First-principles data

[r2SCAN-D4/SMD//B3LYP-D4] the aqueous reaction HCl + Si(OH)3(OHfF3) → Si(OH)4 + HfF3Cl, undissociated molecules at 1 mol/L in pure water, no explicit solvent (remark: checked against only a few measurements): Gibbs free energy change for the reaction at 25 °C = -13.0 kJ mol⁻¹
[r2SCAN+rVV10] one Co atom on defect-free freestanding single-layer 1T-SnS2 (remark: not checked against measurements): ΔE‡ for passage through the sheet, relative to the landing site = 2.18 eV
[DFT-HSE06] interstitial O in amorphous In-Ga-Zn-O with an In:Ga:Zn atomic ratio of 1:4:1, site giving a peroxo group in the 0 state, bound through one O to two In at 2.19 and 2.19 Å and through the other to Ga at 1.87 Å and In at 2.27 Å, EF at the CB edge, μ_O taken from ½O2 (remark: a learned potential made the glass; not checked against measurements, and a related check on crystals missed; one site in one model): defect formation energy E^f[X^q] for q = 0 = 0.44 eV
[HSE06+D3(BJ)] O vacancy near the interface of amorphous Al2O3 on one-layer MoS2, 1.5 Å into the amorphous Al2O3 from interface 1, total charge 0, reaction: the O vacancy + H2 → 2 H on its cations (remark: one path at one site in one model; an end point may not be fully relaxed; may include a change elsewhere in the stack; not checked against measurements): final-state energy, EFS, with the bare neutral site and H2 in the gas phase as the energy zero = -0.80 eV
[DFT-r2SCAN] interstitial H in amorphous In-Ga-Sn-Zn oxide (In:Ga:Sn:Zn = 2:1:1:2), charge +1, as a hydroxyl whose O is bonded to Ga at 1.94 Å, In at 2.16 Å, with the next O 1.83 Å from H (remark: a learned potential made the glass; this method's wavenumbers just missed their lab check): ν_O-H (harmonic) = 3522 1/cm, d_O-H = 0.974 Å, QB(H) = 0.60 e
[ωB97M-V/SMD//B3LYP-D4] the aqueous cleavage of the Si-N bond of Si(OH)F2-NHSiH3 (a cluster model of silicon nitride) by HF, 3 further explicit waters, etchant at 1 mol/L, associative path (remark: this method missed its lab check): Gibbs free energy of association of the separated reactants into the reactant complex at 25 °C = 21.5 kJ mol⁻¹, Gibbs free energy of the first transition state (Si-F bond formation and 2 H transfers) relative to the separated reactants at 25 °C = 34.8 kJ mol⁻¹, ΔG for forming the first intermediate, an adduct, from the separate reactants at 25 °C = 7.3 kJ mol⁻¹, ΔG of TS2 vs. separated reactants (H transfer, 25 °C) = 15.1 kJ mol⁻¹, G(INT2, adduct) − G(separated reactants) at 25 °C = -18.0 kJ mol⁻¹, Gibbs energy ΔG of the post-reactive complex relative to the reactants at infinite separation (25 °C) = -44.9 kJ mol⁻¹
[ωB97M-V//ωB97X-D3(BJ)] dissociation of gas-phase TaOI⁺ into TaI⁺ and O (remark: not checked against measurements): dissociation energy D_0 = 7.45 eV
[DFT-r2SCAN] amorphous In-Ga oxide (In:Ga = 1:1), O atom (bonded to 1 In and 2 Ga; 3.11 Å from the defect) at an O vacancy (charge 0; the missing O was bonded to 1 In and 3 Ga; nearest metals In at 1.5 Å, Ga at 1.6 Å, Ga at 2.7 Å, Ga at 2.7 Å and Ga at 3.1 Å) (remark: not checked against measurements; a learned potential made the glass; includes a lasting rearrangement of the glass; with the core hole its sign may differ): O 1s binding energy shift without final-state effects, relative to the O average in the defect-free film = 0.07 eV, initial-state chemical shift of the O 1s XPS binding energy from the same atom's defect-free value = -0.14 eV
[transition-state theory with Eckart tunneling on PBE0-D3(BJ)//ωB97X-D3(BJ)] gas-phase reaction MoOF4 + Si(NH2)4 → Mo(NHSi(NH2)3)(OH)F4, second reactant: a molecular model of an amino group; surface modeled: silicon nitride (remark: not checked against measurements; another of the model's groups binds in the highest saddle, which may lie too low; part of the path wasn't followed, so the barrier may be higher): log₁₀ of the second-order rate constant (cm³ molecule⁻¹ s⁻¹) in the infinite-pressure limit at 100 °C = -27.0, log₁₀ of the second-order rate constant (cm³ molecule⁻¹ s⁻¹) in the infinite-pressure limit at 200 °C = -24.7, log₁₀ of the second-order rate constant (cm³ molecule⁻¹ s⁻¹) in the infinite-pressure limit at 300 °C = -23.2, log₁₀ of the second-order rate constant (cm³ molecule⁻¹ s⁻¹) in the infinite-pressure limit at 400 °C = -22.1
[DFT-r2SCAN] amorphous InGaZnO4, 11 O atoms (those within 4 Å of the defect) at an O vacancy (charge +2; the missing O was bonded to 1 Ga and 2 Zn; nearest metals Zn at 2.2 Å, Ga at 2.5 Å, Zn at 2.8 Å, Ga at 3.1 Å and Ga at 3.5 Å) (remark: not checked against measurements; a learned potential made the glass; without the cell's charged background, about 0.2 eV higher per unit of positive charge): mean O 1s binding energy shift in the initial-state approximation, relative to the same atoms without the defect = 0.16 eV
[RPBE//r2SCAN+rVV10] initially bare TiN(111), ending in Ti, after replacing 6.5 N per nm² by 3 Cl each, removal of one surface atom as TiCl4(g), 0.93 nm² cell (remark: not checked against measurements; a rebuilt layer, which a real surface needn't reach; an upper bound; r2SCAN+rVV10's magnetism here may be an artefact; the slab may be too thin): energy cost of removal at the easiest site found, with any ligands abstracted from the surface = -0.03 eV
[r2SCAN+rVV10] bare Si(100), with buckled dimers (p(2×2)), O atom (in CHO2; bonded to C) of reacted HCOOH (split into CHO2 (on Si) and H (on Si)), coverage 0.85 per nm² (remark: other products may be lower): interatomic distance between bonded O and C atoms = 1.20 Å, height above the topmost non-hydrogen atom of the adsorbate-free surface = 2.1 Å
[PW6B95-D3(BJ)//ωB97X-D3(BJ)] SiH2I2 + Al(CH3)3 → SiHI2CH3 + AlH(CH3)2 (gas-phase ligand exchange) (remark: not checked against measurements): activation enthalpy at 298 K relative to the separated reactants on the singlet surface = 51.6 kJ mol⁻¹
[PBE0-D3(BJ)/SMD//B3LYP-D4 with no outer waters and a literature proton hydration energy] the aqueous equilibrium [Cu(C2O4)(H2O)]⁻ ⇌ [Cu(C2O4)(OH)]²⁻ + H⁺, ligand, in any protonation state: oxalate (remark: the same calculation in ωB97M-V/SMD missed its lab check; the method's mean absolute error on like measurements is 4.1 log units): pKa (25 °C) = 12.1
[r2SCAN-D4//ωB97X-D3(BJ)] gas-phase dissociative electron attachment e⁻ + Sc(MeCp)2 → Sc(MeCp) + MeCp⁻ (remark: not checked against measurements): thermochemical onset at 0 K = 2.73 eV
[HSE06 on r2SCAN geometries] Ge-site-doped SiGe (F-43m) with 7.3×10²⁰ Sn atoms per cm³ (3.12% of that sublattice), neutral dopants arranged periodically in an ordered alloy, fixed undoped r2SCAN cell, without spin-orbit interaction (remark: this method missed its lab check): calculated Δ(EC − EV) on doping for the host-like band edges = -0.023 eV
[r2SCAN on HSE06 geometries] sapphire (aluminum oxide), Fe_Al, charge +1, spin 1, about C1 symmetry, nucleus: O with 1 Fe at 1.87 Å and 3 Al at 1.88 to 2.03 Å, 1.87 Å from the atom with the most spin, the lower in isotropic coupling's size of 2 such: CQ(¹⁷O) = -4.72 MHz, ∫(ρ↑ − ρ↓) dV over the atom's Voronoi cell = 0.032 electrons
[PBE0-D3(BJ)//ωB97X-D3(BJ)] gaseous Ta(NtBu)(NEt2)3, name: (tert-butylimido)tris(diethylamido)tantalum (TBTDET) (remark: not checked against measurements): ionisation energy (vertical) = 6.84 eV, adiabatic ionization energy (AIE) = 6.66 eV
[r2SCAN+rVV10//rev-vdW-DF2] tungsten oxytetrafluoride [I4, #79] (remark: not checked against measurements; has imaginary modes): harmonic ΔGf(200 °C) with respect to W(s), O2(g, 1 bar) and F2(g, 1 bar) = -2.479 eV per atom, harmonic ΔGf(300 °C) with respect to W(s), O2(g, 1 bar) and F2(g, 1 bar) = -2.415 eV per atom, harmonic ΔGf(400 °C) with respect to W(s), O2(g, 1 bar) and F2(g, 1 bar) = -2.351 eV per atom
[transition-state theory on r2SCAN+rVV10] bare W(110) surface, reaction [CHO2]* + HfCp(NMe2)3 → NMe2* + [CHO2]Hf(C5H5)(NMe2)2* (HfCp(NMe2)3 = (cyclopentadienyl)tris(dimethylamido)hafnium) at a full inhibitor layer of HCOOH (bound by HCOOH → CHO2* + ½ H2; 7.4 per nm²), less one molecule per cell,, 1.48 nm² supercell, gas pressure 10 Pa (remark: not checked against measurements; an unconfirmed saddle; with estimated vibrations): log10(r_net / s⁻¹) per site at 150 °C, competing reactions neglected = -25.8, log10(r_net / s⁻¹) per site at 250 °C, competing reactions neglected = -22.3, log10(r_net / s⁻¹) per site at 350 °C, competing reactions neglected = -19.8
[PBEsol (partly with r2SCAN force constants)] 4H-silicon carbide, 4H: upper frequency limit of the phonon spectrum = 28.5 THz, orientation-averaged slow shear wave velocity = 7.06 km s⁻¹, angle-averaged fast transverse acoustic (FTA) wave speed = 7.53 km s⁻¹, directionally averaged longitudinal sound velocity = 12.2 km s⁻¹
[rev-vdW-DF2] solid Zn(tmeda)Cl2, molecular crystal, space group P21/c, 4 formula units per primitive cell: ρ = 1.554 g/cm^3, unique-axis lattice constant = 13.137 Å, Γ-point frequency of the lowest optical branch = 23 1/cm
[r2SCAN+rVV10] wurtzite AlN with Zn on 8.33% of the cation sites and Si on 8.33% of the cation sites, (0001) film at 0% biaxial strain, one quasi-random Al40Zn4Si4N48 cell: mass density = 3.541 g/cm^3, effective IR-active phonon frequency for E ⊥ c = 658 1/cm, effective polar-mode frequency along the c-axis = 608 1/cm
[r2SCAN+rVV10] amorphous phase of Si4O5N2, one Ne atom, transition state, bottleneck of one cell, ring atoms: 6 Si, 1 N and 5 O, center to nearest atom of unperturbed glass: 2.07 Å, shortest contact: 2.35 Å for Ne–O (remark: a learned potential made the glass): Bader effective charge of neon = -0.04 e, maximum displacement d_max of any glass atom = 0.31 Å, strain energy of the glass network = 0.21 eV